Calculated properties

DFT (r2SCAN) run on NbV5 (space group Cmmm, orthorhombic) finished: longest Nb–neighbour distance in the first coordination sphere = 3.097 angstrom
DFT (r2SCAN) run on Hf3Nb3Pt2 (space group Pmm2, orthorhombic), -4.5% strain applied along the [010] axis finished: longest Nb–neighbour distance in the first coordination sphere = 3.244 angstrom, mean transverse strain ε_trans = 0.971 %
DFT (r2SCAN) run on NbPd2 (space group Immm, orthorhombic), pressure: 9 GPa finished: longest Nb–neighbour distance in the first coordination sphere = 2.786 angstrom, relative volume change = -3.831 %
r2SCAN+D3(BJ) run on InNbS3 (space group P21/m, monoclinic), +0.5% equibiaxial strain in (100) finished: longest Nb–neighbour distance in the first coordination sphere = 2.625 angstrom, strain perpendicular to the (100) plane = -0.274 %
DFT (r2SCAN) run on ZrNb3Si2 (space group Fmm2, orthorhombic), +1% equibiaxial strain in (010) finished: longest Nb–neighbour distance in the first coordination sphere = 3.385 angstrom, strain perpendicular to the (010) plane = -0.670 %
DFT (r2SCAN) run on InNbO4 (space group P2/c, monoclinic), +1% strain applied along the [010] axis finished: longest Nb–neighbour distance in the first coordination sphere = 2.160 angstrom, mean transverse strain ε_trans = -0.311 %
r2SCAN+D3(BJ) run on NbOBrI2 (space group C2/m), -1% biaxial strain in the (010) plane finished: longest Nb–neighbour distance in the first coordination sphere = 1.930 angstrom, strain perpendicular to the (010) plane = 0.053 %
DFT-PBEsol run on weberite-type Gd3NbO7 (space group C2221, orthorhombic) finished: longest Nb–neighbour distance in the first coordination sphere = 2.035 angstrom
DFT (r2SCAN) run on Nb4Co3Ni3Cu2 (space group Pm, monoclinic), -0.8% equibiaxial strain in (001) finished: longest Nb–neighbour distance in the first coordination sphere = 2.960 angstrom, strain perpendicular to the (001) plane = 0.651 %
DFT (r2SCAN) run on HfNb2MoC4 (space group C2/m, monoclinic), -0.75% strain applied along the [001] axis finished: longest Nb–neighbour distance in the first coordination sphere = 2.264 angstrom, mean transverse strain ε_trans = 0.196 %
DFT (r2SCAN) run on TaNb5P6 (space group Amm2, orthorhombic), -2% equibiaxial strain in (100) finished: longest Nb–neighbour distance in the first coordination sphere = 2.530 angstrom, strain perpendicular to the (100) plane = 1.438 %
DFT (r2SCAN) run on CrB-type NbB, -2% strain applied along the [100] axis finished: longest Nb–neighbour distance in the first coordination sphere = 2.603 angstrom, mean transverse strain ε_trans = 0.469 %